First-principles data

formula	symmetry	method	result
Ca3RhAu2	Pnma	r²SCAN	calculated electronic band gap Eg with SOC included 0.00 eV
Fe2MnGa	I4/mmm	r²SCAN	average volume per atom 13 Å³/atom
Ti6In2O	Fm-3m	r²SCAN	2p-projected electron count per O site in the occupied bands 5.0; VBM-referenced center of mass of the occupied O 2p partial DOS -6.83 eV
Sr2ZrTe4	Pbam	r²SCAN+rVV10	elastic constant C11 62.5 GPa; elastic constant C12 32.1 GPa; elastic constant C13 25.2 GPa; elastic constant C22 47.4 GPa; elastic constant C23 27.6 GPa; elastic constant C33 64.6 GPa
Rb4Y3InO8	R-3m	r²SCAN shifted to the HSE06 gap	ordinary refractive index at 589 nm 1.90; c-axis refractive index at 589 nm 1.83
EuY2S4	Pnma	r²SCAN+U	mean local plus induced spin moment per Eu atom 6.97 μ_B
Na2CrCl6	P21/c	r²SCAN+U	E above hull 76 meV atom⁻¹; calculated density 2.48 g/cm^3
La2MgNbO6	R-3	HSE06	largest magnitude of the magnetisation integrated over one Nb-centred atomic sphere 0.42 μ_B
bcc Nd	Im-3m	r²SCAN	absorption cross section per unit volume of a small sphere in water from 400 to 700 nm 21 μm²/μm³; absorption cross section per unit volume of a small sphere in water from 700 to 1350 nm 5.9 μm²/μm³
Cu2ZnSbS4	I-42m	r²SCAN	λ at the reflectance dip 520 nm; reflectivity at the dip 26 %
C22H20N2O8	P-1	r²SCAN+rVV10	me* at 6° from b 2.7 m0; mn* at 9° to the bc-plane normal 6.2 m0; electron effective mass at 6° from the c axis 16 m0
Ca3Mg2Pt3In	Amm2	r²SCAN	calcium 3d density of states at the Fermi energy per eV per calcium atom 0.28; platinum 5d density of states at the Fermi energy per eV per platinum atom 0.15; indium 5s density of states at the Fermi energy per eV per indium atom 0.069; indium 5p density of states at the Fermi energy per eV per indium atom 0.74
MgRhAgIn	F-43m	r²SCAN	Bader volume averaged over Mg sites 5.7 Å^3; Bader volume averaged over Rh sites 23.7 Å^3; Bader volume averaged over Ag sites 20.6 Å^3; Bader volume averaged over In sites 17.9 Å^3
Y3Ag3ZrTe8	R-3m	r²SCAN+rVV10	m*_DOS (electrons) 1.0 m0; effective DOS Nc (T = 300 K) 2.6e+19 cm⁻³; energy separation between the two lowest conduction bands 0.00 eV; hole effective mass mp* 0.30 m0; mdh* 0.66 m0; VB effective density of states at 300 K 1.3e+19 cm⁻³
Li4PmDy3Se8	R-3m	r²SCAN	formation energy -2.0 eV atom⁻¹
La7Sc	Fm-3m	r²SCAN	lanthanum 5d density of states at the Fermi energy per eV per lanthanum atom 1.09; lanthanum 4f density of states at the Fermi energy per eV per lanthanum atom 0.14; scandium 3d density of states at the Fermi energy per eV per scandium atom 1.60
LaMg6Zn2	P4/mmm	r²SCAN	ρλ along the worst axis 17.0 ×10⁻¹⁶ Ω m²
C16H13N3O6S	P-1	r²SCAN+rVV10	distance between the nearest hydrogen and nitrogen atoms 1.03 Å; distance between the nearest carbon and hydrogen atoms 1.08 Å; distance between the nearest carbon and oxygen atoms 1.21 Å; distance between the nearest oxygen and nitrogen atoms 1.23 Å; nearest-neighbour C–C distance 1.38 Å; distance between the nearest carbon and nitrogen atoms 1.39 Å
BiMgGaS4	Imma	r²SCAN	average Bader charge of Bi 1.39 e; average Bader charge of Mg 1.71 e; average Bader charge of Ga 1.36 e; average Bader charge of S -1.11 e
Zr4N3	C2/m	r²SCAN	Bader volume averaged over Zr sites 14.8 Å^3; Bader volume averaged over N sites 12.6 Å^3
Ca5Cr3O13	P1	r²SCAN+U	elastic constant C11 140 GPa; elastic constant C12 64.2 GPa; elastic constant C13 66.3 GPa; elastic constant C22 104 GPa; elastic constant C23 36.7 GPa; elastic constant C33 98.4 GPa
FeIr3	Pm-3m	r²SCAN	iron 3d density of states at the Fermi energy per eV per iron atom 0.60; iridium 5d density of states at the Fermi energy per eV per iridium atom 0.91
Pd7GeSb2	I4/mmm	r²SCAN	palladium 4d density of states at the Fermi energy per eV per palladium atom 0.14; germanium 4s density of states at the Fermi energy per eV per germanium atom 0.026; germanium 4p density of states at the Fermi energy per eV per germanium atom 0.31; antimony 5s density of states at the Fermi energy per eV per antimony atom 0.021; antimony 5p density of states at the Fermi energy per eV per antimony atom 0.32
LiVO2	C2/m	r²SCAN+U	hole effective mass at 11 degrees from the crystallographic a direction 1.4 m0; hole effective mass along [010] 4.2 m0; hole mass 11° off the ab-plane normal 7.8 m0
YVO3	Imma	r²SCAN+U shifted to the HSE06 gap	calculated offset of the absorption onset above the band gap 0.13 eV; direct optical absorption onset E_onset at 10 μm⁻¹ 2.83 eV; absorption coefficient at 589 nm from direct transitions 0.00 per μm; photovoltaic efficiency limit of a 0.5 μm film from direct optical transitions 7.4 %
NiIr2Zn	Cm	r²SCAN	DOS at the Fermi level 0.62 per eV per atom
CoSc2IO8	Cmmm	r²SCAN	modulus of the scandium nuclear quadrupole coupling e²Qq/h 13.8 MHz; maximum scandium nuclear quadrupole resonance (NQR) frequency 2.80 MHz; EFG tensor eigenvalue Vzz for I 2.02 ×10²¹ V/m²; EFG asymmetry parameter η at the I site 0.60; modulus of the iodine nuclear quadrupole coupling e²Qq/h 33.7 MHz; maximum iodine nuclear quadrupole resonance (NQR) frequency 9.52 MHz
NbW4	C2/m	r²SCAN	ρλ along the worst axis 10.1 ×10⁻¹⁶ Ω m²
Mg2Ni4C	I41/amd	r²SCAN	average Bader charge of Mg 1.57 e; average Bader charge of Ni -0.52 e; average Bader charge of C -1.07 e
Ca2MgZn4Al3	P-4m2	r²SCAN	DOS at the Fermi level 0.40 per eV per atom
Li3Y2BiSe6	C2/m	r²SCAN	average Bader charge of Li 0.91 e; average Bader charge of Y 1.97 e; average Bader charge of Bi 1.20 e; average Bader charge of Se -1.31 e
Pd3Pt2In2	C2/m	r²SCAN	5p-projected electron count per In site in the occupied bands 2.0; barycentre of the filled part of the In 5p band referenced to the Fermi energy -4.05 eV